First-principles data

Formula; Space group; System; Theory; Result
MgIn; P4/mmm; -; r²SCAN+rVV10, from the Fermi surface; mean plasma frequency 9.51 eV
YRh(BO3)2; R32; -; DFT-HSE06; computed band gap 3.60 eV
LaRh2PtB2; Cmmm; -; DFT-r2SCAN; volume 14.0 Å³ per atom
LiLa2SbS5; Pnma; -; DFT-r2SCAN; net moment 0.00 μB per atom
Ir2Al3; Immm; (013) surface; DFT-r2SCAN; surface energy 1.84 J/m²
MoBeSi; Fdd2; -; DFT-PBEsol; energy of formation -0.24 eV per atom
BiTiWO6; R3; -; DFT-r2SCAN; net moment 0.00 μB per atom
HfFe4P12; Im-3; -; DFT-r2SCAN; "shear modulus 134 GPa; Young's modulus 319 GPa"